| Formula | Symmetry | Case | Theory | Remark | Result |
|---|---|---|---|---|---|
| HfSiC2 | - | (11-20) film, about 10 Å thick (on the ordered crystal's own axes) | DFT (r2SCAN) | - | ionization potential 3.79 eV |
| Al3GaH4Si4Sr4 | P3m1, trigonal | - | DFT (PBEsol) | doubtful: the gap is so narrow that the bands may be inverted | electron effective mass 0.29 m_e |
| orthorhombic Br3CsPb | - | (010) surface plane, 6.8 Å thin film | SevenNet-0 (machine-learned potential) | - | surface energy 0.14 J/m2 |
| Hf2N3Ti | P-3m1, trigonal | (10-10) surface plane, 5.5 Å thin film | DFT (PBE) | - | work function 3.93 eV |